Simulation summary

At the DFT-HSE06 level, NbNi (space group P4/nmm) shows a density of states within about 0.4 eV of the Fermi energy of 0.511 states/eV per atom.
According to DFT-r2SCAN, Pt incorporated on the Ni sublattice (next to 4 Co, 4 Ir and 4 Ni) in MoIrCo3Ni3 (space group P-4m2) (on 1 of 12 sublattice sites) (remark: doubtful: it includes the strain energy of another functional's geometry) has a substitution energy E_sub of -0.04 eV.